In experiments on bulk HgTe (zincblende, F-43m), the band gap is 0.0 eV (298 K, zero-gap, direct). the wurtzite HgTe (11-20) surface (P6_3mc) (6.9 Å slab) was studied in DFT-HSE06, where its calculated minimum direct band gap equals 1.800 eV. Bromine replacing iodine (BrI) (3-fold site) in YPd3N2I2 (Cc) (1-in-8 replacement) was studied in r²SCAN+rVV10 (remark: doubtful: it includes the strain energy of another functional's geometry), where its substitution energy equals -0.29 eV. The (110) surface plane of vanadium niobium nitride (VNbN2) (Cmc2_1) (11.8 Å slab) was studied in DFT (LDA) (remark: doubtful: it includes the strain energy of another functional's geometry), where its surface energy σ equals 3.46 J m-2. γ-CuTi-type TiAg was studied in DFT-PBE (remark: doubtful), where its mean Fermi speed equals 2.605 10⁵ m/s. ordered W0.5Mo0.5Si2 (C2/m) was studied in DFT-PBE, where its elastic Debye temperature θ_D equals 660.5 K. As measured, CdS (F-43m) has an electronic permittivity of 5.27 (zincblende) and a refractive index of 2.5 (hawleyite, at 589 nm). Within DFT-PBEsol, zincblende CdS (F-43m) (remark: doubtful) is found to have a mean high-frequency relative permittivity of 6.525 and a direction-averaged n(0) of 2.554. Within DFT-PBEsol, zinc replacing nickel (ZnNi) in MgLa2Ni2 intermetallic (P4/mbm) (x_Zn = 25%) is found to have an average DOS within approximately ±0.4 eV of the Fermi level of 0.780 states/eV per atom. A sheet of gold aluminum selenide (AuAlSe2) (Pmn2_1) (3 monolayers) was studied in HSE06@PBE, where its calculated band gap E_g equals 1.11 eV. normal spinel Mg2SnO4 (Fd-3m) was studied in MACE-MPA-0 (machine-learned potential), where its average volume per atom equals 11.6 Å³ per atom. Nb substituting for Zr (site 2 of 2) in Zr3SiO8 (Cmmm) (1 in 6) was studied in DFT-r2SCAN, where its net μ_spin per cell equals 1 Bohr magnetons and its largest on-site spin moment equals 0.730 Bohr magnetons. the Ba2ScCAs (11-20) surface (P-6m2) (6.3 Å slab) was studied in AM05, where its average DOS within approximately ±0.2 eV of the Fermi level equals 0.710 states/eV per atom. The (100) surface plane of RuNi3 intermetallic (Pmmn) (6.2 Å slab) was studied in DFT-PBEsol, where its average DOS within approximately ±0.2 eV of the Fermi level equals 1.825 states/eV per atom. A neutral tungsten vacancy defect (VW) in Ta2W intermetallic (P4/mmm) (24-atom simulation cell) was studied in DFT-PBE, where its average DOS within approximately ±0.4 eV of the Fermi level equals 0.979 states/eV per atom. Neutral copper in an interstitial position (Cu(i)) in ordered Na0.75Li0.25I (P-43m) (32-atom simulation cell) was studied in optB88-vdW, where its calculated largest gap near E_F equals 1.666 eV and its calculated electronic gap between occupied and empty levels equals 0.233 eV. In the lab, NiO (Fm-3m) shows an ordered moment of 1.81 μB (single crystal, for Ni, form factor extrapolated to Q = 0, neutron diffraction). Within revTPSS, cubic NiO is found to have an average DOS within approximately ±0.4 eV of the Fermi level of 0.234 states/eV per atom, a spin polarization near the Fermi level of 2.86 % and a largest on-site spin moment of 1.634 Bohr magnetons. mercury manganese rhenium oxide (Hg2MnReO6) (Fm-3m) was studied in DFT-r2SCAN (remark: not the ground state), where its calculated band gap E_g equals 0.00 eV. Within SevenNet-0 (machine-learned potential), strontium aluminum tantalum oxide (Sr4AlTaO8) (C2/m) is found to have a Voigt–Reuss–Hill shear modulus of 67.97 GPa and an aggregate Young's modulus Y (VRH) of 171.5 GPa. the ordered Si0.5Ge0.5 (001) surface (Pnma) (film thickness: 10.3 Å, termination: H) was studied in rev-vdW-DF2, where its ionization potential (IP) equals 4.55 eV. Within DFT-PBE, a neutral C interstitial in 4H-SiC (P63mc) (32-atom cell) is found to have a greatest distance moved by any host atom of 0.918 angstrom. Within SevenNet-0 (machine-learned potential), neutral lithium in an interstitial position (Li(i)) in ordered SrHf0.5Zr0.5O3 (C2/m) (relative to the pure elements, supercell of 30 atoms) is found to have a defect formation energy of 1.80 eV. Within DFT-PBE, neutral lithium in an interstitial position (Li(i)) in rutile GeO2 (24-atom simulation cell) is found to have a greatest distance moved by any host atom of 0.115 angstrom. Within rSCAN, Si8C7Ge (Pm) is found to have an average DOS within approximately ±0.4 eV of the Fermi level of 0.072 states/eV per atom. Within DFT-PBEsol, a sheet of TiVCr2O4Cl4 is found to have a mean nearest-neighbor separation of 2.091 angstrom, a vertical distance between the top and bottom atoms of 5.154 angstrom, a unit-cell parameter a of 6.383 angstrom, a lattice parameter b of 7.683 angstrom, an average distance from V to its 4 nearest neighbors of 2.038 angstrom and an average distance from Ti to its 4 nearest neighbors of 1.990 angstrom. Within DFT-PBEsol, Hf5Zr intermetallic (P-6m2) is found to have a bulk elastic modulus of 111 GPa. Within DFT-PBE, a (110) film of scandium selenide (ScSe) (approximately 12 Å thick, with Te on the outermost Se sites) is found to have an E_vac − E_F of 3.51 eV. Ta substituting for W in NbWSe2Te2 (P-6m2) (1 in 4) was studied in PET-OMAD-S (machine-learned potential) (remark: doubtful: it includes the strain energy of another functional's geometry), where its substitution energy equals -0.66 eV. Within DFT-PBEsol, cobalt palladium silicide (Co3PdSi4) (R3) is found to have a unit-cell parameter a of 6.324 angstrom and a c-axis lattice parameter of 7.874 angstrom. ordered Al0.25Ga0.75Sb0.5As0.5 (Fmm2) was studied in DFT-PBE (remark: doubtful), where its elastic Debye temperature θ_D equals 257.6 K. ordered K2Se1.5S1.5 (P1) was studied in DFT-PBEsol, where its Voigt–Reuss–Hill shear modulus equals 9.98 GPa, its aggregate Young's modulus Y (VRH) equals 25.05 GPa, its highest Gamma-point phonon wavenumber of the calculated cell equals 443.0 1/cm, its ΔH_mix relative to K2S3 (Cmc21) and K2Se3 (Cmc21) equals 27.30 meV per atom, its polycrystalline Poisson's ratio ν (Hill average) equals 0.255 and its polycrystalline longitudinal sound velocity equals 3.243 km/s. Within DFT-PBEsol, a neutral niobium vacancy defect (VNb) (next to 2 C and 4 N) in Nb4CN3 (Fmm2) (relative to the pure elements, supercell of 24 atoms) is found to have a defect formation energy of 4.44 eV. Within DFT-r2SCAN, InGaAlBSb4 (Cm) is found to have an average DOS within approximately ±0.2 eV of the Fermi level of 0.059 states/eV per atom. Within DFT (LDA), CdZn4S3Te2 (R3m) (remark: doubtful: it includes the strain energy of another functional's geometry) is found to have a formation energy from the elements of -0.56 eV/atom.